DFT results

Within HSE06, interstitial gold in 3C-silicon carbide (at the global minimum of its migration energy profile) (remark: not checked against measurements) is found to have a minimum principal component of the elastic dipole tensor, charge state +1, Fermi level at the valence band maximum (positive for expansion) of 24.4 eV, a P_2 (principal elastic dipole components ordered P_1 ≤ P_2 ≤ P_3, positive = expansive), q = +1, E_F = E_VBM of 25.0 eV and a largest eigenvalue of the defect force-dipole tensor at charge +1, with the Fermi level at the valence band edge (positive when the defect expands the lattice) of 25.4 eV.
A pair made of a substitutional arsenic impurity and a substitutional arsenic impurity in diamond cubic silicon (most favourable atomic arrangement for each defect charge) was studied in DD-r2SCAN (remark: the pair may not be bound), where its minimum principal component of the elastic dipole tensor, charge state +2, Fermi level at the valence band maximum (positive for expansion) equals 3.3 eV, its P_2 (principal elastic dipole components ordered P_1 ≤ P_2 ≤ P_3, positive = expansive), q = +2, E_F = E_VBM equals 3.3 eV and its largest eigenvalue of the defect force-dipole tensor at charge +2, with the Fermi level at the valence band edge (positive when the defect expands the lattice) equals 3.6 eV.
Within DD-r2SCAN, interstitial fluorine in bixbyite indium oxide (Ia-3) (most favourable atomic arrangement for each defect charge) (remark: the supercell may bias an open shell's anisotropy; not checked against measurements) is found to have an algebraically smallest eigenvalue of P_ij, the elastic dipole tensor, in the 0 charge state (positive if the crystal expands) of 5.0 eV, a median of the three elastic dipole tensor eigenvalues for the defect with charge 0 (positive when the crystal tends to expand) of 9.7 eV and a largest principal value of the elastic dipole tensor in charge state 0 (positive for lattice expansion) of 13.0 eV.
A pair made of interstitial hydrogen and a titanium-on-aluminum substitution in wurtzite aluminum nitride (most favourable atomic arrangement for each defect charge) was studied in DD-r2SCAN (remark: the pair may not be bound; not checked against measurements), where its minimum principal component of the elastic dipole tensor, charge state +2, Fermi level at the valence band maximum (positive for expansion) equals -0.6 eV, its P_2 (principal elastic dipole components ordered P_1 ≤ P_2 ≤ P_3, positive = expansive), q = +2, E_F = E_VBM equals 4.0 eV and its largest eigenvalue of the defect force-dipole tensor at charge +2, with the Fermi level at the valence band edge (positive when the defect expands the lattice) equals 18.4 eV.
The copper–vacancy pair in hexagonal close-packed ruthenium (at the global minimum of its migration energy profile) was studied in r²SCAN (remark: the same calculation in PBEsol missed its lab check), where its lowest eigenvalue of the elastic dipole tensor (positive for lattice expansion) equals -12.4 eV, its intermediate eigenvalue of the elastic dipole tensor (positive for lattice expansion) equals -11.0 eV and its largest eigenvalue of the defect force-dipole tensor (positive when the defect expands the lattice) equals -8.6 eV.
Within r²SCAN, a pair made of a nitrogen-on-oxygen substitution and an aluminum-on-hafnium substitution in ordered Hf₀.₅Zr₀.₅O₂ (Pc) (ordered phase of the alloy, minimum-energy defect configuration at each q) (remark: the supercell may bias an open shell's anisotropy; not checked against measurements) is found to have a minimum principal component of the elastic dipole tensor, charge state +1, Fermi level at the valence band maximum (positive for expansion) of 1.0 eV, a P_2 (principal elastic dipole components ordered P_1 ≤ P_2 ≤ P_3, positive = expansive), q = +1, E_F = E_VBM of 2.6 eV and a largest eigenvalue of the defect force-dipole tensor at charge +1, with the Fermi level at the valence band edge (positive when the defect expands the lattice) of 4.2 eV.
Within HSEsol, a pair made of a vacancy on the oxygen sublattice and an arsenic-on-silicon substitution in alpha-quartz silica (most favourable atomic arrangement for each defect charge) (remark: not checked against measurements) is found to have a minimum principal component of the elastic dipole tensor, charge state -1, Fermi level at the valence band maximum (positive for expansion) of -3.6 eV, a P_2 (principal elastic dipole components ordered P_1 ≤ P_2 ≤ P_3, positive = expansive), q = -1, E_F = E_VBM of 0.6 eV and a largest eigenvalue of the defect force-dipole tensor at charge -1, with the Fermi level at the valence band edge (positive when the defect expands the lattice) of 5.3 eV.
Within HSE06, a pair made of a vacancy on the hafnium sublattice and a zirconium-on-hafnium substitution in monoclinic hafnium oxide (at the global minimum of its migration energy profile) (remark: a rival form or path lies close; not checked against measurements) is found to have a minimum principal component of the elastic dipole tensor, charge state -4, Fermi level at the valence band maximum (positive for expansion) of 3.7 eV, a P_2 (principal elastic dipole components ordered P_1 ≤ P_2 ≤ P_3, positive = expansive), q = -4, E_F = E_VBM of 10.0 eV and a largest eigenvalue of the defect force-dipole tensor at charge -4, with the Fermi level at the valence band edge (positive when the defect expands the lattice) of 23.7 eV.
Within DD-r2SCAN, a pair made of a boron-on-gallium substitution and an arsenic-on-nitrogen substitution in wurtzite gallium nitride (most favourable atomic arrangement for each defect charge) (remark: not checked against measurements) is found to have a minimum principal component of the elastic dipole tensor, charge state +1, Fermi level at the valence band maximum (positive for expansion) of 4.6 eV, a P_2 (principal elastic dipole components ordered P_1 ≤ P_2 ≤ P_3, positive = expansive), q = +1, E_F = E_VBM of 6.2 eV and a largest eigenvalue of the defect force-dipole tensor at charge +1, with the Fermi level at the valence band edge (positive when the defect expands the lattice) of 9.1 eV.
Within HSE06, interstitial ruthenium in alpha-alumina (R-3c) (most favourable atomic arrangement for each defect charge) (remark: the supercell may bias an open shell's anisotropy; not checked against measurements) is found to have a minimum principal component of the elastic dipole tensor, charge state +1, Fermi level at the valence band maximum (positive for expansion) of 18.9 eV, a P_2 (principal elastic dipole components ordered P_1 ≤ P_2 ≤ P_3, positive = expansive), q = +1, E_F = E_VBM of 21.4 eV and a largest eigenvalue of the defect force-dipole tensor at charge +1, with the Fermi level at the valence band edge (positive when the defect expands the lattice) of 36.6 eV.
Within HSE06, a pair made of an oxygen-on-nitrogen substitution and a magnesium-on-silicon substitution in beta-silicon nitride (most favourable atomic arrangement for each defect charge) (remark: not checked against measurements) is found to have a minimum principal component of the elastic dipole tensor, charge state -1, Fermi level at the valence band maximum (positive for expansion) of 6.6 eV, a P_2 (principal elastic dipole components ordered P_1 ≤ P_2 ≤ P_3, positive = expansive), q = -1, E_F = E_VBM of 13.4 eV and a largest eigenvalue of the defect force-dipole tensor at charge -1, with the Fermi level at the valence band edge (positive when the defect expands the lattice) of 16.3 eV.
A pair made of a vacancy on the oxygen sublattice and a nitrogen-on-oxygen substitution in hexagonal lanthanum oxide (P-3m1) (most favourable atomic arrangement for each defect charge) was studied in r²SCAN (remark: not checked against measurements), where its minimum principal component of the elastic dipole tensor, charge state -1, Fermi level at the valence band maximum (positive for expansion) equals 4.6 eV, its P_2 (principal elastic dipole components ordered P_1 ≤ P_2 ≤ P_3, positive = expansive), q = -1, E_F = E_VBM equals 10.2 eV and its largest eigenvalue of the defect force-dipole tensor at charge -1, with the Fermi level at the valence band edge (positive when the defect expands the lattice) equals 10.5 eV.
A nitrogen-on-oxygen substitution in baddeleyite (zirconia) (most favourable atomic arrangement for each defect charge) was studied in DD-r2SCAN (remark: the supercell may bias an open shell's anisotropy; not checked against measurements), where its minimum principal component of the elastic dipole tensor, charge state +4, Fermi level at the valence band maximum (positive for expansion) equals 1.8 eV, its P_2 (principal elastic dipole components ordered P_1 ≤ P_2 ≤ P_3, positive = expansive), q = +4, E_F = E_VBM equals 10.8 eV and its largest eigenvalue of the defect force-dipole tensor at charge +4, with the Fermi level at the valence band edge (positive when the defect expands the lattice) equals 17.5 eV.
Within DD-r2SCAN, interstitial hydrogen in zinc blende Si₀.₅Ge₀.₅ (ordered phase of the alloy, minimum-energy defect configuration at each q) (remark: not checked against measurements) is found to have a minimum principal component of the elastic dipole tensor, charge state +1, Fermi level at the valence band maximum (positive for expansion) of 4.2 eV, a P_2 (principal elastic dipole components ordered P_1 ≤ P_2 ≤ P_3, positive = expansive), q = +1, E_F = E_VBM of 4.2 eV and a largest eigenvalue of the defect force-dipole tensor at charge +1, with the Fermi level at the valence band edge (positive when the defect expands the lattice) of 9.0 eV.